Computed values

Formula & Space group & System & Functional & Remark & Result \\
\hline
MgAgAs-type ErNiSb & - & biaxially strained by -1.5% in the (001) plane & LDA & - & mean Fermi velocity 0.432 10⁵ m/s; spin polarisation near the Fermi level -93.76 %; largest spin moment on one atom 2.587 μB \\
MgGe2ZrO5 & P3m1 & +1.5% (0001) biaxial strain, out-of-plane dimension fixed & r²SCAN & doubtful & electron effective mass 0.77 m_e \\
Si2CGe & Pm & +1.6% uniaxial deformation along [001] & GFN1-xTB (tight binding) & - & density of states within about 0.2 eV of the Fermi level 0.065 states/eV per atom; energy relative to the unstrained cell 2.243 meV/atom; uniaxial stress, positive in tension 2.602 GPa \\
Ir2CoAl3 & C2/m & +2.4% uniaxial deformation along [010] & r²SCAN & doubtful & density of states within about 0.4 eV of the Fermi level 0.271 states/eV per atom; spin polarisation near the Fermi level 43.52 % \\